DFT results

We ran r²SCAN+rVV10 on Mn2NiTe6 (P-31m) and found that its electrons per atom (filled shells, Ni 3d) is 8.8, its band centre from the Fermi level (filled shells, Ni 3d) is -2.61 eV, its electrons per atom (filled shells, Mn 3d) is 5.5, its band centre from the Fermi level (filled shells, Mn 3d) is -3.40 eV, its electrons per atom (filled shells, Te 5s) is 1.9 and its band centre from the Fermi level (filled shells, Te 5s) is -11.49 eV.
When NiSb2Zn (P-3m1) is calculated with DFT-r2SCAN, the electrons per atom (filled shells, Ni 3d) is 8.9, the band centre from the Fermi level (filled shells, Ni 3d) is -2.52 eV, the electrons per atom (filled shells, Zn 3d) is 10, the band centre from the Fermi level (filled shells, Zn 3d) is -7.96 eV, the electrons per atom (filled shells, Sb 5s) is 1.8 and the band centre from the Fermi level (filled shells, Sb 5s) is -9.82 eV.
When C18H16BrFO2 (P1) is calculated with r²SCAN+rVV10, the electrons per atom (filled shells, C 2p) is 2.8, the band centre from the valence band top (filled shells, C 2p) is -4.56 eV, the electrons per atom (filled shells, H 1s) is 0.7, the band centre from the valence band top (filled shells, H 1s) is -5.43 eV, the electrons per atom (filled shells, O 2p) is 4.4 and the band centre from the valence band top (filled shells, O 2p) is -3.90 eV.
When ordered Cs1.5Rb0.5TlF3 (C2/m) is calculated with DFT-r2SCAN, the electrons per atom (filled shells, Cs 5p) is 5.9, the band centre from the valence band top (filled shells, Cs 5p) is -6.43 eV, the electrons per atom (filled shells, Rb 4p) is 6.0, the band centre from the valence band top (filled shells, Rb 4p) is -8.58 eV, the electrons per atom (filled shells, Tl 6s) is 1.8 and the band centre from the valence band top (filled shells, Tl 6s) is -2.51 eV.
We ran r²SCAN+U on Fe4O15Sr5W (C2/m) and found that its electrons per atom (filled shells, Fe 3d) is 5.6, its band centre from the valence band top (filled shells, Fe 3d) is -5.73 eV, its electrons per atom (filled shells, W 5d) is 3.0, its band centre from the valence band top (filled shells, W 5d) is -5.20 eV, its electrons per atom (filled shells, O 2p) is 5.1 and its band centre from the valence band top (filled shells, O 2p) is -2.73 eV.
When KMnGa2(PO4)3·2H2O (C2/c) is calculated with r²SCAN+U, the electrons per atom (filled shells, K 3p) is 6.0, the band centre from the valence band top (filled shells, K 3p) is -12.49 eV, the electrons per atom (filled shells, Mn 3d) is 5.2, the band centre from the valence band top (filled shells, Mn 3d) is -1.80 eV, the electrons per atom (filled shells, Ga 4s) is 0.5 and the band centre from the valence band top (filled shells, Ga 4s) is -8.71 eV.
When LiAgPb2F6 (R-3) is calculated with DFT-r2SCAN, the electrons per atom (filled shells, F 2p) is 5.7 and the band centre from the valence band top (filled shells, F 2p) is -3.34 eV.
When C2O6PdYb (P-1) is calculated with DFT-r2SCAN, the electrons per atom (filled shells, Yb 5d) is 1.0, the band centre from the Fermi level (filled shells, Yb 5d) is -6.43 eV, the electrons per atom (filled shells, Yb 4f) is 13.4, the band centre from the Fermi level (filled shells, Yb 4f) is -1.37 eV, the electrons per atom (filled shells, Pd 4d) is 8.9 and the band centre from the Fermi level (filled shells, Pd 4d) is -1.59 eV.
We ran DFT-r2SCAN on CrGaPd6 (P4/mmm) and found that its electrons per atom (filled shells, Ga 4p) is 2.0 and its band centre from the Fermi level (filled shells, Ga 4p) is -3.97 eV.
We ran DFT-r2SCAN on Eu2IrRhSn4 (Amm2) and found that its electrons per atom (filled shells, Ir 5d) is 8.2, its band centre from the Fermi level (filled shells, Ir 5d) is -2.64 eV, its electrons per atom (filled shells, Sn 5s) is 1.3, its band centre from the Fermi level (filled shells, Sn 5s) is -7.73 eV, its electrons per atom (filled shells, Sn 5p) is 2.6 and its band centre from the Fermi level (filled shells, Sn 5p) is -3.10 eV.
We ran DFT-r2SCAN on AuInLa2 (P4/mmm) and found that its electrons per atom (filled shells, In 5s) is 1.2, its band centre from the Fermi level (filled shells, In 5s) is -5.26 eV, its electrons per atom (filled shells, In 5p) is 2.0 and its band centre from the Fermi level (filled shells, In 5p) is -1.39 eV.
We ran r²SCAN+rVV10 on vanadium monotelluride (P4/nmm) and found that its electrons per atom (filled shells, V 3d) is 3.9, its band centre from the valence band top (filled shells, V 3d) is -1.81 eV, its electrons per atom (filled shells, Te 5s) is 1.8, its band centre from the valence band top (filled shells, Te 5s) is -11.66 eV, its electrons per atom (filled shells, Te 5p) is 4.4 and its band centre from the valence band top (filled shells, Te 5p) is -3.30 eV.
We ran DFT-r2SCAN on Au2BiPb (Amm2) and found that its electrons per atom (filled shells, Bi 6s) is 1.9, its band centre from the Fermi level (filled shells, Bi 6s) is -10.96 eV, its electrons per atom (filled shells, Bi 6p) is 3.2 and its band centre from the Fermi level (filled shells, Bi 6p) is -3.20 eV.
We ran DFT-r2SCAN on Ga6LaY2 (P6/mmm) and found that its electrons per atom (filled shells, La 5d) is 2.2, its band centre from the Fermi level (filled shells, La 5d) is -2.06 eV, its electrons per atom (filled shells, La 4f) is 0.1, its band centre from the Fermi level (filled shells, La 4f) is -1.69 eV, its electrons per atom (filled shells, Y 4d) is 1.9 and its band centre from the Fermi level (filled shells, Y 4d) is -1.89 eV.
When Au2La5Pd5 (C2/m) is calculated with DFT-r2SCAN, the electrons per atom (filled shells, La 5d) is 2.0, the band centre from the Fermi level (filled shells, La 5d) is -2.35 eV, the electrons per atom (filled shells, La 4f) is 0.2, the band centre from the Fermi level (filled shells, La 4f) is -2.35 eV, the electrons per atom (filled shells, Pd 4d) is 9.3 and the band centre from the Fermi level (filled shells, Pd 4d) is -3.13 eV.
When FeIr4TiZn2 (P4/mmm) is calculated with DFT-r2SCAN, the electrons per atom (filled shells, Ti 3d) is 2.9, the band centre from the Fermi level (filled shells, Ti 3d) is -2.95 eV, the electrons per atom (filled shells, Fe 3d) is 6.4, the band centre from the Fermi level (filled shells, Fe 3d) is -3.86 eV, the electrons per atom (filled shells, Ir 5d) is 8.2 and the band centre from the Fermi level (filled shells, Ir 5d) is -3.01 eV.